Computed values

- the intermediate in the aqueous cleavage of the Si-O bond of Si(OH)3-OH by water, no further explicit waters, etchant at 1 mol/L, associative path; at this point: adduct: ωB97M-V/SMD//B3LYP-D4 Wiberg bond order (WBO) of the silicon–oxygen bond to the leaving group 0.62, partial charge on the central Si from IAO population analysis 1.90 e, charge of the departing O atom in the intrinsic atomic orbital basis -0.96 e
- Al3Nb (space group I4/mmm, No. 139), cobalt diffusion by exchange with a vacancy, substitutional on the Al site, paired with V_Al: DFT (r2SCAN) cobalt Bader net charge in the minimum-energy state -0.86 e, m_Co, lowest-energy state 1.75 μ_B, ground-state relaxation volume -4.5 Å^3, nearest cobalt-aluminum separation in the lowest-energy state 2.67 Å, nearest cobalt-niobium separation in the lowest-energy state 2.85 Å
- Cd substituting for Al at the Σ9 (221)[1-10] symmetric tilt grain boundary in fcc Al, one Cd atom per 0.48 nm² of boundary, pulled along its normal at 0 K with the lateral lattice held, 80-site bicrystal 5.6 Å across at its narrowest with boundaries 14 Å apart: DFT (PBEsol) (remark: not checked against measurements; usually a few % past an instability) theoretical tensile strength from the maximum of the normal stress–strain curve 9.1 GPa
- ZrHfO4 (space group Pc, No. 7), (V_O + Ga_Hf) complex, polar orthorhombic phase, Hf and Zr in alternate (001) planes, charge +2, spin 1/2, on the O site with 2 Hf and 1 Zr at a mean 2.11 Å, about C1 symmetry, nucleus: O with 2 Zr at 2.13 to 2.45 Å and 2 Hf at 2.18 to 2.25 Å, 2.79 Å from the atom with the most spin: PBEsol on HSE06 geometries a_iso(¹⁷O) -4.72 MHz, electron–nuclear dipolar coupling constant T for ¹⁷O (A∥ = A_iso + 2T) -7.75 MHz, e²qQ/h for ¹⁷O -1.51 MHz, site spin magnetisation (Voronoi-cell integration) 0.047 electrons
- ZrO2/SiO2 bilayer on (001) silicon, O atom (bonded to 2 Si at 1.61 to 1.65 Å with an angle of 148°; 2.2 Å from the defect's centre; 1.1 Å into the amorphous SiO2 from the Si/SiO2 interface at the channel's upper face) at an O vacancy (charge 0; 0.1 Å into the amorphous SiO2 from the Si/SiO2 interface at the channel's upper face) in a stack: HSE06 ΔSCF (remark: atoms' shifts narrowly missed their lab check; one small model of the interface) O 1s chemical shift relative to the same atom in the absence of the defect -0.07 eV
- (2×1) reconstruction of clean Si(001), reaction AlCl3(g) → AlCl2* + Cl* (dissociative adsorption; the two halves go to the two atoms of one dimer) at whichever two nearby dimer atoms give the lowest path (bare Si and bare Si), 2.36 nm² supercell: rev-vdW-DF2//r2SCAN+rVV10 (remark: not checked against measurements) initial-state adsorption energy ΔE_ads (negative if energetically favourable) -2.07 eV, E_rxn of the product vs. separated reactants -1.85 eV, reaction energy from the separated reactants to the product, at the best site found -2.15 eV
- single S atom on a freestanding h-BN monolayer with one B vacancy: RPBE-D3(0) on r2SCAN+rVV10 geometries (remark: r2SCAN+rVV10 missed the one such barrier measured; partly strain, at r2SCAN+rVV10's lattice constant) energy at the translocation transition state referenced to the gas-phase atom -3.62 eV, transition-state energy for passing through, relative to an adatom on the pristine sheet -2.90 eV
- adsorbed SiCl on the mixed Ru/Si-terminated (110) surface of CsCl-type RuSi with a precoverage of 6.2 P atoms per nm², surface cell area 0.97 nm²: r2SCAN+rVV10//rev-vdW-DF2 (remark: the same calculation in rev-vdW-DF2 missed its lab check on clean surfaces) formation energy (gas-phase references: SiH4, HCl, H2) -1.17 eV, weakening of adsorption relative to the clean surface (positive if weaker) 0.41 eV
- fluorine-assisted abstraction HCOOH* + F* → HCOO* + HF* on Ru(0001) precovered with 11.8 F per nm², surface cell area 1.02 nm²: rev-vdW-DF2 (remark: not checked against measurements; an adsorbed state may be short-lived) reaction energy at infinite separation of the adsorbed species -0.12 eV
- chlorinated α-Al2O3(0001) with 5.1 terminal Cl/nm² and 5.1 bridging OH/nm², reaction O-H* + Ti(OiPr)4 → O-Ti(OiPr)3* + iPrOH (first ligand exchange), 1.37 nm² surface cell: RPBE//r2SCAN+rVV10 (remark: r2SCAN+rVV10 missed its lab check on barriers; a higher saddle may lie on the way; a lower path may exist; the saddle covers only a later part of the step; the saddle covers only part of the step) barrier of the reverse reaction, largest rise from a local minimum to a saddle point 2.37 eV
- amorphous SiO2 with an amorphous HfO2 overlayer, interstitial H (charge +1; 0.1 Å into the amorphous SiO2 from the interface; nearest its centre are H at 0.0 Å, O at 1.0 Å and O at 1.6 Å) in a stack: PBEsol on HSE06 geometries (remark: atoms' shifts narrowly missed their lab check; one small model of the interface) initial-state O 1s XPS shift produced by the defect at a single atomic site 1.0 Å from its center 1.76 eV, initial-state O 1s XPS shift produced by the defect at a single atomic site 1.6 Å from its center 0.79 eV, initial-state Si 2p XPS shift produced by the defect at a single atomic site 2.2 Å from its center 0.90 eV, initial-state O 1s XPS shift produced by the defect at a single atomic site 2.2 Å from its center 0.30 eV, initial-state Si 2p XPS shift produced by the defect at a single atomic site 2.4 Å from its center 0.57 eV, initial-state O 1s XPS shift produced by the defect at a single atomic site 2.4 Å from its center 0.57 eV
- CoCl2(10-14) slab, ligand transfer Cl* + CF3COOH → CF3COO* + HCl, which hands CF3COO to a top Co atom (originally bonded to 5 Cl), 1.49 nm² surface cell: HSE06-D3(BJ)//r2SCAN+rVV10 (remark: not checked against measurements) initial-state adsorption energy E_ads (negative values indicate binding) -0.78 eV, ΔE (separated reactants → separated products) 0.39 eV, ΔE from separated reactants to adsorbed products, prior to desorption 0.10 eV, ΔE_des of the gaseous product 0.30 eV
- Mg diffusion along the coincidence interface of Ir(111) with Ti-terminated TiN(111), matched at 16:13 surface cells, rotated by 13.9°, TiN strained by 0.8% and 0.8%: DFT (r2SCAN) (remark: this method missed its lab check; an idealized interface) energy of substitutional Mg relative to the lowest-energy Mg configuration there 0.00 eV
- NbBr5 on Si-terminated NbSi2(10-12) with a preadsorbed N(CH3)2 density of 3.3 × 10¹⁴ cm⁻², surface cell area 1.53 nm²: r2SCAN+rVV10//rev-vdW-DF2 (remark: the same calculation in rev-vdW-DF2 missed its lab check on clean surfaces; the layer rearranges into a higher form than its reference, and a lower one may exist; it may split as it lands; an adsorbed state may be short-lived; the search may have missed a lower arrangement of the layer) weakening of adsorption relative to the clean surface (positive if weaker) 1.01 eV
- hydroxylated (-111) surface of monoclinic ZrO2 with 4.5 bridging OH groups per nm², N atom (bonded to 3 C, and to Zr of the surface) of intact adsorbed NMe3, surface coverage 0.75 nm⁻²: r2SCAN ΔSCF on r2SCAN+rVV10 geometries (remark: not checked against measurements) core-level N 1s binding-energy shift (relative to N bonded to 3 C in gaseous NMe3) -0.26 eV, initial-state part of the N 1s shift (relative to N bonded to 3 C in gaseous NMe3) 1.26 eV, final-state (screening) part of the N 1s shift (relative to N bonded to 3 C in gaseous NMe3) -1.52 eV
- Ge-O bond breaking by H3PO4(aq) in GeO2 modeled as a Ge(OH)3-OGe(OH)3 cluster, no added explicit water, 1 mol L⁻¹ etchant, associative reaction path: ωB97M-V/SMD//B3LYP-D4 (remark: this method missed its lab check; the change with temperature is unreliable) Gibbs free energy barrier at 80 °C (largest rise from the reactants or any preceding minimum) 36.4 kJ/mol, common logarithm of the transition-state theory (TST) rate per bond per second in 1 molar etchant at 80 °C 7.5, Gibbs free energy barrier at 160 °C (largest rise from the reactants or any preceding minimum) 51.9 kJ/mol, common logarithm of the transition-state theory (TST) rate per bond per second in 1 molar etchant at 160 °C 6.7
- molybdenum (211) surface, bare before adsorption, with 4.1 × 10¹⁴ S atoms/cm² adsorbed, 0.97 nm² surface cell: r2SCAN+rVV10 (remark: from a provisional projection; r2SCAN+rVV10's magnetism here may be an artefact) initial-state average ICOHP of the back bonds to Mo left unbroken, for surface Mo that gains 1 added S neighbours -2.13 eV, final-state average ICOHP of the unbroken back bonds to Mo of surface Mo atoms having 1 added S neighbours -2.02 eV
- 4H-SiC(000-1), with one H on each top C atom, after replacing 6.1 H per nm² by Cl, 0.98 nm² cell: HSE06//r2SCAN+rVV10 (remark: on the hexagonally stacked one of this polytype's two terraces; r2SCAN+rVV10 missed its lab check on level shifts) valence band maximum of the slab's upper half relative to vacuum -6.43 eV, LUMO level of the upper half of the slab relative to vacuum -3.05 eV
- tetragonal rutile SnO2, point defect Ir_Sn, charge +2, spin 1/2, about D2h symmetry, nucleus: Sn with 6 O at 2.05 to 2.08 Å, 5.87 Å from the atom with the most spin, mean of 4 alike: DD-PBE0 on HSE06 geometries (remark: the isotropic part lacks core polarization) Fermi contact term of the ¹¹⁹Sn hyperfine interaction 7.52 MHz, axial component b of the tin-119 hyperfine tensor (A∥ = A_iso + 2b) -0.70 MHz
- amorphous In-Zn mixed oxide with a molar In-to-Zn ratio of 2:1, O atom (of a hydroxyl; neighbours Zn at 1.99 Å (which has 4 O), In at 2.30 Å (6 O), In at 2.46 Å (6 O); H at 0.983 Å; 0.98 Å from the defect) at interstitial H (charge +1; as a hydroxyl; nearest metals Zn at 2.4 Å, Zn at 2.6 Å, In at 2.7 Å, In at 2.9 Å and In at 2.9 Å), smeared by 1 eV, energy axis anchored to the peak position measured for ZnO: r2SCAN with half a core hole (remark: such values missed their lab check; a learned potential made the glass) oxygen K-edge XAS onset (0.25 Mb cross-section threshold) 533.09 eV, center of mass of the O K-edge XAS spectrum between 528 and 548 eV 539.84 eV, O K-edge XANES peak energy (peak 1 of 2) 535.1 eV, O K-edge absorption peak energy (2nd of 2 peaks) 539.0 eV
- missing arsenic atom near the interface of In0.5Al0.5As coherently grown on In0.5Ga0.5As(001), depth in In0.5Ga0.5As = 3.7 Å relative to interface 1, first-shell neighbours 2×Ga, 2×In: TASK (remark: one site in one model; one charge is only metastable; not converged with the cell's size; the same calculation in HSE06 missed its lab check) trap energy E_T − E_V for the -1/-2 transition, with respect to the In0.5Ga0.5As valence band 1.14 eV
- SiO2 on biaxially strained Si0.75Ge0.25(110) (in-plane lattice constant of Si), Si dangling bond (backed by three Si, a centre of the Pb family) near the interface, 0.7 Å into the Si0.75Ge0.25 from interface 2, total charge 0, reaction: Si-H + H2O → Si-OH + H2: RPBE (remark: one path at one site in one model; the bonds that change differ from those named; the reactants have a lower arrangement; not checked against measurements) activation energy of the forward reaction 1.00 eV
- amorphous Ga-Zn mixed oxide with a molar Ga-to-Zn ratio of 1:1, Ga atom (bonded to 4 O; 3.59 Å from the defect) at an O vacancy (charge 0; the missing O was bonded to 2 Ga and 1 Zn; nearest metals Ga at 1.7 Å, Zn at 1.9 Å, Ga at 2.9 Å, Ga at 3.0 Å and Ga at 3.6 Å): DFT (r2SCAN) (remark: such values missed their lab check; a learned potential made the glass; includes a lasting rearrangement of the glass) gallium-71 quadrupolar coupling C_Q -18.9 MHz, asymmetry η_Q of the quadrupole coupling tensor 0.30
- β-Ga2O3 (space group C2/m, No. 12), (Zn_Ga + Ca_Ga) complex, lowest-energy configuration for each charge state: DD-r2SCAN (remark: the supercell may bias an open shell's anisotropy; not checked against measurements) formation energy shift per percent of tensile biaxial (001) strain, q = -1, at E_F = E_V -323 meV/%, strain coefficient of the formation energy for uniaxial stress along [100], tension positive, charge state q = -1, E_F = VBM -72 meV/%